Computed values

cleavage of one H atom from adsorbed CH3C(O)CHCCH2 to form CH3C(O)CHCCH* and H* on the Sc/Si termination of ScSi(010) (axes chosen so that c < a < b) by harmonic transition-state theory on RPBE//rev-vdW-DF2 => 200 °C forward rate constant, log10(k/s⁻¹) 2.5, 300 °C forward rate constant, log10(k/s⁻¹) 4.3, 400 °C forward rate constant, log10(k/s⁻¹) 5.6, log10 of the reverse rate constant in s⁻¹ at 300 °C, per site at unit coverages 4.8, log10 of the reactive uptake coefficient per gas-surface collision at T = 300 °C 0.0
amorphous 5:1:6 indium-gallium-zinc oxide, O atom (bonded to 4 In; 3.36 Å from the defect) at an O vacancy (charge +2; the missing O was bonded to 1 In and 3 Zn; nearest metals Zn at 2.2 Å, In at 2.3 Å, Zn at 2.3 Å, Zn at 2.9 Å and Zn at 3.7 Å) by r²SCAN (remark: such values missed their lab check; a learned potential made the glass; includes a lasting rearrangement of the glass) => ¹⁷O quadrupole coupling C_Q (eQV_zz/h) -1.68 MHz, electric field gradient asymmetry parameter 0.59
Si52N56H16 model of Si-rich a-SiN:H with 13% hydrogen content, reaction Si-Si + NH3 → Si-NH2 + H-Si of one molecule with one Si-Si bond, encounter complex, one 2.34 Å Si–Si bond taken as typical, attacked Si bonded to 3 N and 1 Si, leaving Si to 2 N and 2 Si angled at 98°, 118°, 121° from the bond by r2SCAN+rVV10 (remark: the glass is a bond-switching model; other bonds change too) => d(Si_attacked–Si_leaving) 2.35 angstrom, distance between the attacked Si and the N of the molecule 4.10 angstrom, distance of the transferred hydrogen atom from the molecule's nitrogen atom 1.03 angstrom, interatomic distance between the departing Si and the migrating H 3.18 angstrom
alpha-quartz SiO2 (space group P3221), C on O's site next to interstitial Li, net spin 0 μB at charge +3 and 1 μB at charge +2 by DD-r2SCAN (remark: the same atoms are lower as another defect; one charge is never the lowest (negative U); the pair isn't bound at some charges; an unsure charge correction; such values missed their lab check) => E_em^vert (e⁻ capture, initial q = +3) 6.06 eV, vertical absorption energy for exciting an electron from the defect at charge +2 to the conduction band 9.24 eV, E_em for hole capture at q = +2 (vertical, if radiative) 1.34 eV, E_opt (vertical), hole photoionization to the valence band from charge +3 4.52 eV
interstitial H near the interface of pseudomorphic Si on Si0.75Ge0.25(001), 4.1 Å into the Si0.75Ge0.25 from interface 1, 2 Si neighbours at charge +1, 1 Si at charge -1 by HSE (remark: one site in one model; a metastable level; this method missed its lab check) => vertical charge transition level above the Si0.75Ge0.25 VBM (charge +1 → 0) 0.77 eV, Franck-Condon relaxation energy in charge state 0 after the vertical transition from +1 0.05 eV, vertical charge transition level above the Si0.75Ge0.25 VBM (charge 0 → +1) 0.66 eV, Franck-Condon relaxation energy in charge state +1 after the vertical transition from 0 0.05 eV, 1D configuration coordinate offset ΔQ, charge states +1/0 0.9 amu^½ Å
amorphous InZnO_x (In/Zn = 5/1), In atom (bonded to 6 O; 3.82 Å from the defect) at an O vacancy holding one H (charge +1; as H on metal; the missing O was bonded to 3 In; nearest metals In at 2.1 Å, In at 2.3 Å, In at 2.4 Å, Zn at 3.1 Å and In at 3.8 Å) by HSE06 on r2SCAN geometries (remark: such values missed their lab check, which had only other elements; a learned potential made the glass) => C_Q (e²qQ/h) of ¹¹⁵In 124 MHz
(V_O + S) complex near the interface of a HfO2/SiO2 stack on a Si(001) substrate, a-SiO2, 0.1 Å from interface 1 = upper Si(001) surface in contact with SiO2 by r²SCAN (remark: one site in one model; includes a wider rearrangement of the stack; not checked against measurements) => binding energy with respect to atomic S (positive = exothermic binding), q = 0 → 0 3.89 eV, binding energy E_b with respect to a free S atom (E_F at the Si VBM, E_b > 0 if bound) 3.89 eV, binding energy E_b with respect to a free S atom (E_F at Si mid-gap, E_b > 0 if bound) 3.89 eV, dissociation energy to release a free S atom with the Fermi level at the CBM of Si (positive if bound) 3.89 eV
third transition state in the aqueous cleavage of the Si-O bond of SiF3-OSn(OH)3 (a cluster model of a silicate of Sn) by OH⁻, 3 further explicit waters, etchant at 1 mol/L, associative path; at this point: Si-O forms by ωB97M-V/SMD//B3LYP-D4 => bond order (Wiberg) of the Si–O linkage to the departing fragment 0.54, intrinsic atomic orbital partial charge on the central silicon atom 2.01 e, IAO partial charge of the leaving oxygen atom -0.85 e, Wiberg bond order of the Si–O bond being formed 0.04